Calculated properties

[r2SCAN+rVV10] Na2SnF6 in P42/mnm, No. 136: bulk modulus B = 40 GPa